DFT results

1. 4H-SiC, vanadium at the C position, 4H polytype, quasi-cubic (k) C site, neutral, 3 unpaired electrons, V relaxed off the site, like an interstitial beside a vacancy, 1e20 defects/cm³, 300 K, relaxation-time approximation: r2SCAN + T-matrix and Boltzmann transport (remark: this method missed its lab check; leaves out scattering by the defect's spin or reorientation) frequency below which phonons contribute 50% of κ_L 2.4 THz, cutoff phonon mean free path for 50% accumulation of κ_lat 1900 nm